formula, symmetry, functional, remark, result
hexagonal Zn3Ni2Ti3, #189, r2SCAN, -, volume 14.3 Å³/atom
CoSi2 (110) [Fm-3m]/Ca2GeO4 (010) [Pnma] stack, -, r2SCAN+rVV10, this method failed a lab check: work of separation, work of separation 1.10 J/m²
"ScSb (100) [Fm-3m]/Sb2Se3 (101) [Pnma] stack, fit 2", -, r2SCAN+rVV10, -, shortest distance across 2.67 Å; interface dipole -0.449 eV
HfC (100) [Fm-3m]/BaSnF6 (10-10) [R-3] stack, -, r2SCAN+rVV10, this method failed a lab check: work of separation, work of separation 0.863 J/m²
Cu (100) [Fm-3m]/AgYTe2 (001) [P-421m] stack, -, r2SCAN+rVV10, -, shortest distance across 2.52 Å; interface dipole 0.541 eV
TiAl3 (112) [I4/mmm]/Ge2ON2 (110) [Cmc21] stack, -, r2SCAN+rVV10, -, shortest distance across 2.04 Å; interface dipole -0.253 eV
"P-4m2 AlInP2(100) [zincblende (110)] on P63/mmc WSe2(0001), fit 2", -, r2SCAN+rVV10 with HSE06 band edges, -, valence offset (film less substrate) -0.580 eV; conduction offset (film less substrate) 0.191 eV
P6/mmm NdGa2(10-12) on P63/m AcBr3(10-11), -, r2SCAN+rVV10, this method failed a lab check: work of separation, work of separation 0.842 J/m²
Cd (10-10) [P63/mmc]/AuSn (10-10) [P63/mmc] stack, -, r2SCAN+rVV10, -, work of separation 1.16 J/m²; shortest distance across 2.84 Å; contact potential -0.379 eV
Zr (10-11) [P63/mmc]/RbTbS2 (10-14) [R-3m] Schottky contact, -, r2SCAN+rVV10 with HSE06 band edges, this method failed a lab check: a barrier's change between two metals on one substrate; 4f levels left out, electron barrier 0.442 eV; hole barrier 2.68 eV
PtAs2 (100) [Pa-3]/BiOBr (001) [P4/nmm] stack, -, r2SCAN+rVV10, -, work of separation 0.258 J/m²; shortest distance across 3.24 Å; interface dipole 0.166 eV
Fm-3m Ni(111) on R-3m KNdS2(0001), -, r2SCAN+rVV10, this method failed a lab check: work of separation, work of separation 0.352 J/m²
Ni3Si (110) [Pm-3m]/MgNb2O6 (010) [Pbcn] Schottky contact, -, r2SCAN+rVV10 with HSE06 band edges, this method failed a lab check: a barrier's change between two metals on one substrate, electron barrier 1.23 eV; hole barrier 3.95 eV
Sn on In2AsP(110), -, r2SCAN with HSE06 band edges, this method failed a lab check: a barrier's change between two contacts on one III–V crystal; this method failed a lab check: a barrier's change between two nitrides or other such compounds on Si or Ge, electron barrier -0.0733 eV; hole barrier 0.824 eV
monoclinic AlCdAgTe3, #8, r2SCAN, -, volume 32.3 Å³/atom
"LiI (110) [Fm-3m]/Al2O3 (0001) [R-3c] stack, fit 2", -, r2SCAN+rVV10, -, work of separation 1.00 J/m²; shortest distance across 1.89 Å; interface dipole 1.16 eV
ZnSe (110) [F-43m]/GaN (110) [F-43m], -, r2SCAN+rVV10 with HSE06 band edges, -, valence offset (film less substrate) 1.28 eV; conduction offset (film less substrate) 0.620 eV
Mo2N (001) [I41/amd]/RuSe2 (100) [Pa-3] stack, -, r2SCAN+rVV10, -, shortest distance across 2.50 Å; interface dipole -1.03 eV
"Fm-3m Ca(100) on I-42d MgGeP2(001), fit 3", -, r2SCAN+rVV10, -, shortest distance across 2.71 Å
Sc3Al on amorphous ZrO2, -, r2SCAN, a learned potential made the glass, work function of the parted electrode 3.18 eV; unrelaxed work of separation 4.47 J/m²
Cs2P3 (001) [Fmmm]/SnO2 (100) [P42/mnm] stack, -, r2SCAN+rVV10, -, work of separation 0.545 J/m²; shortest distance across 2.92 Å; interface dipole -4.55 eV
NbRu (111) [P4/mmm]/MgNb2O6 (100) [Pbcn] stack, -, r2SCAN+rVV10, this method failed a lab check: work of separation, work of separation 1.83 J/m²
MnAl (201) [P4/mmm]/InSb (110) [F-43m] Schottky contact, -, r2SCAN+rVV10 with HSE06 band edges, this method failed a lab check: a barrier's change between two metals on one substrate, electron barrier -0.272 eV; hole barrier 0.360 eV
"AlTi4N3 (0001) [P63/mmc]/MgAu (110) [Pm-3m] stack, fit 3", -, r2SCAN+rVV10, -, work of separation 3.45 J/m²; shortest distance across 2.69 Å; contact potential 0.707 eV